Calculated properties

Cd4SSeTe2 [I-42m] was studied in PET-MAD-S 1.6 (machine-learned potential), where its formation enthalpy equals -0.7 eV per atom.
Rb2Sn2O3 [R-3m] was studied in optB88-vdW, where its computed VBM–CBM gap equals 1.2 eV.
Within r2SCAN, PbCrF6 [R-3] is found to have a magnetic moment of 0.2 μ_B/atom.
Within BEEF-vdW, MgLaCu [C2/m] (at 2 GPa) is found to have a cell volume per atom of 24 Å³ per atom.
SrIr2Si2 [I4/mmm] was studied in PET-OMAD-S (machine-learned potential), where its cell volume per atom equals 17 Å³ per atom.
Within PBEsol, NiPtAu2Ag4 [Pm] (+3% biaxial strain in the (001) plane, other dimensions held) is found to have a computed VBM–CBM gap of 0.0 eV.
MgTl2CdF6 [P4/mmm] was studied in PET-MAD-S 1.6 (machine-learned potential), where its Hill shear modulus equals 27.99 GPa, its E_VRH equals 74.24 GPa, its elastic constant C11 equals 126.2 GPa, its elastic constant C12 equals 45.72 GPa, its elastic constant C13 equals 44.30 GPa and its elastic constant C33 equals 120.2 GPa.
RbCuGeF6 [P312] was studied in r2SCAN (remark: without LO-TO splitting), where its highest-frequency Γ mode without LO–TO splitting equals 594 1/cm.